formula & case & functional & widest angle at germanium between two Ge–Cl bonds [°] \\
\hline
gaseous Ge(CH2tBu)Cl3⁻ & doublet, anion of: trichloro(neopentyl)germane & ωB97X-D3(BJ) & 154 \\